Computed values

When the aqueous oxidation of the Ge-Si bond of GeH(GeH3)2-SiH3 (a cluster model of SiGe) by HO2⁻ (3 further explicit waters, etchant at 1 mol/L, multistep oxidation) is calculated with r²SCAN-D4/SMD//B3LYP-D4 (remark: this method missed its lab check), the Gibbs energy of the second transition state relative to the separated reactants (Ge-Si breaks, 25 °C) is 25.3 kJ/mol. When the reaction cyclo[CH2CH2CH2CH2CH]* → cyclo[CH2CH2CH2CHCH]* + H* on Al/Cu-terminated θ-CuAl2(101) is calculated with rev-vdW-DF2, the C-H distance in the transition state (breaking bond) is 1.67 Å, the magnitude of the transition state's imaginary frequency (rigid slab) is 726 cm-1, the net Bader charge on the adsorbate in the transition state is -0.74 e and the zero-point correction to the forward barrier is -0.16 eV. When the band of the Ga-O stretch of OH bonded to Ga (the lower in wavenumber of 2 such; one mode per cell) at the reacting site before the step O-GaMe2* + H2O → O-GaMe(OH)* + CH4 (earlier: GaMe3 binds at O-H and loses Me as CH4) on amorphous InGaZnO4 with 6.9 OH per nm² (1.2 nm² cell) is calculated with r²SCAN+rVV10 (remark: one small patch, and a learned potential made the glass), the mean length of the stretching bonds is 1.821 Å and the Cartesian force constant between the bond's two atoms (along the bond) is 16.8 eV/Å². We ran HSE on interstitial H near the interface of SiO2 on relaxed Si0.25Ge0.75(001) (1.0 Å into the amorphous SiO2 from interface 2, bonded to 1 Ge + 1 Si at charge +1, bonded to 1 Si at charge -1) (remark: one site in one model) and found that its net spin moment (charge state +1) is 0.00 μB, its length of the H atom's shortest bond, to Si (charge state +1) is 1.526 Å and its intrinsic atomic orbital (IAO) charge of the H atom (charge state +1) is -0.15 e. We ran B3LYP-D4/C-PCM on the intermediate in the aqueous cleavage of the Si-Ge bond of Si(OH)-Ge at a corner of a ten-atom cage cut from silicon and capped with H, as on a (111) face, with Si elsewhere (a cluster model of SiGe) by OH⁻ (3 further explicit waters, etchant at 1 mol/L, direct path with no adduct; at this point: with the bond broken and a new group on the center) and found that its Si-Ge distance (bond to the leaving group) is 3.448 Å. When Na on Ga's site in β-Ga2O3 [C2/m] (on the Ga site with 6 O neighbours at a mean 2.00 Å, net spin 2 μB at charge +2 and 1 μB at charge +1) is calculated with DD-r²SCAN (remark: the host also self-traps holes; such values missed their lab check), the vertical emission energy if radiative (hole capture at charge +1) is 0.12 eV and the vertical photoionization energy (hole release from charge +2) is 2.63 eV. When intact adsorbed SiMe3Cl on bare hexagonal La2O3(0001) (coverage 0.83 per nm²) is calculated with r²SCAN on r²SCAN+rVV10 geometries (remark: at best metastable, as a reacted form is lower), the shift of the vacuum level by the adsorbate (relative to the adsorbate-free surface) is -0.38 eV. When interstitial Pd (Pd(i)) in γ-InSe (Δμi = 0 for all elements, relative to the elemental phases) is calculated with HSE (remark: a lower state may be missing; a hybrid suits this metal reservoir poorly; not checked against measurements), the formation energy with Fermi level in mid gap is -0.07 eV, the most stable charge with Fermi level in mid gap is 0.00 e, the formation energy with Fermi level at valence band top (charge +1) is -0.18 eV and the formation energy with Fermi level at valence band top (charge 0) is -0.07 eV. We ran r²SCAN on HSE06 geometries on a Si interstitial (Si(i)) in beta-SiC (3C polytype, charge +2, spin 1, about C3v symmetry, nucleus: C with 4 Si at 1.82 to 1.90 Å, 3.66 Å from the atom with the most spin, mean of 9 alike) (remark: the ground state is unsure; the cell is far too small for this state) and found that its net spin on the atom (in its Voronoi cell) is 0.008 electrons. When a Mo atom (bonded to 8 C, and to 4 W of the surface) of intact adsorbed Mo(C6H6)2 on bare W(110) (coverage 0.88 per nm²) is calculated with r²SCAN ΔSCF on r²SCAN+rVV10 geometries (remark: its lab check passed, but had no case like this; partly dissociated, with a bond stretched by over 18%; its calibration, in a metal, may not carry over; less sure for a transition metal in a compound), the core-level Mo 3d5/2 binding energy (from the Fermi level, calibrated to one measured line) is 227.79 eV. We ran ωB97M-V/SMD//B3LYP-D4 on the third transition state in the aqueous cleavage of the Si-Ge bond of SiH2-Ge on an edge of a ten-atom cage cut from silicon and capped with H, as on a (100) face, with Si elsewhere (a cluster model of SiGe) by HF2⁻ (3 further explicit waters, etchant at 1 mol/L, associative path; at this point: H transfer) and found that its Si-Ge Wiberg bond order (bond to the leaving group) is 0.05, its intrinsic atomic orbital charge on the central Si is 0.89 e and its intrinsic atomic orbital charge on the leaving Ge is -0.23 e. We ran r²SCAN on HSE06 geometries on N on O's site next to Ti on Hf's site in HfZrO4 [Pc] (polar orthorhombic phase, Hf and Zr in alternate (001) planes, charge 0, spin 1/2, on the O site with 2 Hf and 1 Zr at a mean 2.11 Å, about C1 symmetry, nucleus: O with 1 Hf at 2.05 Å, 1 Ti at 2.07 Å and 1 Zr at 2.16 Å, 2.62 Å from the atom with the most spin) (remark: this charge is never the stable one; the sign means little, as η is near 1) and found that its quadrupole coupling eQVzz/h of ¹⁷O is 1.46 MHz. We ran DD-PBE0 on HSE06 geometries on Pt on Al's site in α-Al2O3 [R-3c] (charge -1, spin 1, about C3 symmetry, nucleus: O with 4 Al at 1.81 to 2.01 Å, 4.23 Å from the atom with the most spin, mean of 3 alike) and found that its isotropic ¹⁷O hyperfine coupling a is -2.27 MHz, its axial ¹⁷O hyperfine coupling b (A∥ = a + 2b) is -0.42 MHz and its net spin on the atom (in its Voronoi cell) is 0.004 electrons. We ran rev-vdW-DF2 on *SiH4 + *Cl → *SiH3 + *HCl on tetragonal WSi2(112), Si-terminated, with 8.0 Cl/nm² preadsorbed (A = 1.24 nm²) (remark: the layer has a lower arrangement that the search missed; the barrier may be too high, as the path starts above the reactants' lowest state; the surface itself rearranges; the layer rearranges into a higher form than its reference, and a lower one may exist; may include a further rebuilding of the surface) and found that its Si-H distance in the transition state (breaking bond) is 1.83 Å, its H-Cl distance in the transition state (forming bond) is 1.65 Å, its magnitude of the transition state's imaginary frequency (rigid slab) is 822 cm-1, its net Bader charge on the adsorbate in the transition state is -0.21 e and its zero-point correction to the forward barrier is -0.08 eV. When a defect pair of a Sc atom occupying an Al lattice site and interstitial H (Sc(Al)–H(i)) in AlN (N↑ − N↓ equivalent to 0 μB at q = +1 and 1 μB at q = 0, higher-lying local minimum at q = +1) is calculated with HISS (remark: one charge is never the lowest (negative U); the carrier moves to other atoms on the way, and a lower barrier may exist; one vibration describes it poorly; such barriers missed their lab check, and real ones can be far lower), the classical capture barrier from the configuration-coordinate curves (electron capture at charge +1) is 0.56 eV. When the etch step *SnCl2 + HCl(g) → *SnCl2-Cl + H (on 1 O) (HCl splitting its H-Cl bond; once the site has reacted with 2 HCl) on clean rutile-type SnO2(110) (in-plane cell area of 1.29 nm²) is calculated with HSE06-D3(BJ)//r²SCAN+rVV10 (remark: not checked against measurements; sensitive to the slab's thickness), the adsorption energy before reaction (negative if bound) is -0.30 eV. We ran HSE06 on r²SCAN geometries on an O atom (bonded to 2 In and 2 Zn; 3.89 Å from the defect) at interstitial H (charge -1; as a hydroxyl; nearest metals Zn at 2.4 Å, Zn at 2.5 Å, Zn at 2.5 Å, Zn at 2.5 Å and In at 3.1 Å) in a-InZnO (In:Zn = 1:2) (remark: such values missed their lab check; a learned potential made the glass; it may ionize in a larger cell; metals trap two of the electrons, and in HSE06 such forms are almost never as stable as charge +1; includes a lasting rearrangement of the glass) and found that its quadrupole coupling C_Q of ¹⁷O is 4.06 MHz. When the cleavage of the Si–O bond by aqueous OH⁻ in the SiF3-OSiH3 cluster model of SiO2 (explicit solvation by 6 further H2O, 1 mol dm⁻³ etchant, by an associative mechanism) is calculated with r²SCAN-D4/SMD//B3LYP-D4 (remark: this method missed its lab check; in ωB97M-V/SMD it lies below a neighboring minimum, so is no barrier from that side), the Gibbs energy of the third transition state relative to the separated reactants (2 H transfers, 25 °C) is -37.6 kJ/mol and the Gibbs energy of the fourth transition state relative to the separated reactants (H transfer, 25 °C) is -37.3 kJ/mol. We ran r²SCAN+rVV10 with HSE06 band edges on an Er atom occupying a Sb lattice site (ErSb) in stibnite Sb2S3 [Pnma] (4c Wyckoff site, 5 S neighbors, mean distance 2.70 Å) (remark: a lower state may be missing; a further charge may be stable) and found that its highest stable charge is 2 e and its lowest stable charge is -2 e. We ran r²SCAN+rVV10 on a loss peak (mostly the bend of OH bonded to two Hf) in the infrared difference spectrum (after less before, reacting groups only, field normal to the surface, 20 cm-1 line width) of the step O-H* + O-HfCl3* → (O)2HfCl2* + HCl (earlier: HfCl4 binds at O-H and loses Cl as HCl) on amorphous HfO2 surface model (OH coverage = 6.7 nm⁻²) (simulation cell of 1.2 nm²) (remark: such values missed their lab check in r2SCAN+rVV10; one small patch, and a learned potential made the glass; the product may have lower forms) and found that its harmonic wavenumber is 1320 cm-1. We ran PBE0-D3(BJ) on r²SCAN+rVV10 geometries on the reaction Si-O + H2S → Si-SH + H-O of one molecule with one Si-O bond in amorphous SiOCN network in which 11% of the atoms are hydrogen (simulation cell Si40O40N18C10H14) (one typical site, d(Si–O) = 1.61 Å, ∠Si–O–Si = 152°, attacked Si coordination 2 O + 1 N + 1 C, leaving O coordination 2 Si) (remark: the same calculation in r2SCAN+rVV10 missed its lab check on reaction energies; the glass is a bond-switching model; the attacked bond doesn't fully break) and found that its reaction energy (from the free gas and the empty glass, negative if favourable) is 1.87 eV. We ran HISS on an Au atom occupying a Ge lattice site (AuGe) in rutile GeO2 (net magnetization 1 μB (q = 0), 2 μB (q = -1)) (remark: such values missed their lab check) and found that its relaxation energy (charge 0, from the geometry of charge -1) is 1.25 eV, its Huang Rhys factor (charge 0, from the geometry of charge -1) is 16, its effective phonon energy (charge 0, along the 0/-1 configuration coordinate) is 72 meV, its relaxation energy (charge -1, from the geometry of charge 0) is 1.35 eV, its Huang Rhys factor (charge -1, from the geometry of charge 0) is 19 and its effective phonon energy (charge -1, along the 0/-1 configuration coordinate) is 68 meV. We ran optB86b-vdW on r²SCAN geometries on a Rh atom occupying an Au lattice site (RhAu) in AuAl2 [Fm-3m] (Δμi ≤ 0 and vacancy E_f ≥ 0 as the only bounds on the rich limits, no limits from other compounds) (remark: not checked against measurements) and found that its solution energy (Au-rich, Rh from bulk Rh) is -0.94 eV and its solution energy (Al-rich, Rh from bulk Rh) is -2.26 eV. We ran PBEsol on r²SCAN+rVV10 geometries on a free-standing wurtzite (P6_3mc) ZnO(0001) slab with 7 cation layers (2×2 cell, with 2 × (OH⁻ added on the positive face and H⁺ added on the negative face), doped with 1 In for Zn and 1 N for O per 36 Å² cell, dopants in the middle layers) (remark: not checked against measurements; sensitive to the arrangement of H; its sign can depend on which middle layer the dopants took) and found that its change on doping in the vacuum-level step (polarization's positive face minus polarization's negative face) is -0.35 eV. When the decomposition of *CHOH to *CH and *OH over ScSi(010) terminated by both Sc and Si (lattice constants c < a < b) is calculated with RPBE//rev-vdW-DF2 (remark: not checked against measurements), the reaction energy (each species adsorbed separately) is -2.14 eV. When Al(CH3)2Cl adsorbed on Al-terminated Al3Ti(110) precovered with 8.6 Br per nm² (A = 1.4 nm²) is calculated with RPBE//rev-vdW-DF2 (remark: the same calculation in rev-vdW-DF2 missed its lab check on clean surfaces; the surface itself rearranges; the layer rearranges into a lower form than its reference; an adsorbate has partly split; an adsorbed state may be short-lived; may include a further rebuilding of the surface; it binds differently on the clean surface), the change in adsorption energy from the clean surface (positive if weaker) is 0.54 eV. We ran collision-limit rate theory on ωB97M-V//ωB97X-D3(BJ) on the gas-phase ligand exchange Ni(CH2CHCH2)2 + Ga(CH3)3 → Ni(CH2CHCH2)(CH3) + Ga(CH2CHCH2)(CH3)2 (remark: not checked against measurements; no saddle was found, and the real rate may be far lower) and found that its log10 of an upper bound on the rate constant in cm³ molecule⁻¹ s⁻¹ (100 °C, high-pressure limit) is -27.5, its log10 of an upper bound on the rate constant in cm³ molecule⁻¹ s⁻¹ (200 °C, high-pressure limit) is -23.2, its log10 of an upper bound on the rate constant in cm³ molecule⁻¹ s⁻¹ (300 °C, high-pressure limit) is -20.4 and its log10 of an upper bound on the rate constant in cm³ molecule⁻¹ s⁻¹ (400 °C, high-pressure limit) is -18.4. We ran PBE0-D3(BJ)/SMD//B3LYP-D4 on the wet-etch step in which aqueous F⁻ breaks the Ge-O bond of the GeO2 cluster model Ge(OH)3-OGe(OH)3 (plus 6 explicit H2O, etchant conc. 1 M, proceeding associatively on a path other than the lowest found) (remark: this method missed its lab check) and found that its Gibbs energy barrier at 25 °C (largest rise from the reactants or any minimum reached first) is 55.5 kJ/mol. When the surface reaction Al(CH3)I2_ads → Al(CH3)I_ads + I_ads on single-crystal Mo(110) is calculated with rev-vdW-DF2, the Al-I distance in the transition state (breaking bond) is 3.78 Å, the magnitude of the transition state's imaginary frequency (rigid slab) is 43 cm-1 and the net Bader charge on the adsorbate in the transition state is -0.40 e. We ran r²SCAN+rVV10 on a T-phase (P42/nmc) Hf0.5Zr0.5O2 (101) film with 6 layers of metal ions and vacuum on both sides (indexed on a 3.6 × 3.6 × 5.2 Å cell, Hf and Zr in alternate planes, bare, doped with 1 Y for Hf and 1 interstitial H per 45 Å² cell, dopants in the outermost cation layer) (remark: this method missed its lab check; the doped film is only metastable with the dopants in the middle) and found that its segregation energy from the film's middle (negative if favorable) is -2.261 eV per Y. When an O atom (bonded to 1 In and 3 Zn; 2.90 Å from the defect) at an O vacancy (charge +2; the missing O was bonded to 1 In and 2 Zn; nearest metals Zn at 2.0 Å, In at 2.1 Å, Zn at 2.4 Å, Zn at 3.4 Å and Zn at 3.4 Å) in amorphous In-Zn oxide (In:Zn = 1:1) is calculated with HSE06 on r²SCAN geometries (remark: such values missed their lab check; a learned potential made the glass; includes a lasting rearrangement of the glass), the quadrupole coupling C_Q of ¹⁷O is -1.93 MHz. When a defect pair of a N atom occupying an O lattice site and a Zn atom occupying an In lattice site (NO–ZnIn) in cubic In2O3 (charge +1, spin 1/2, on the In site with 6 O at a mean 2.19 Å, about C1 symmetry, nucleus: In with 5 O at 2.16 to 2.20 Å and 1 N at 2.27 Å, 2.27 Å from the atom with the most spin) is calculated with DD-PBE0 on HSE06 geometries, the quadrupole coupling eQVzz/h of ¹¹⁵In is 127 MHz and the net spin on the atom (in its Voronoi cell) is -0.001 electrons.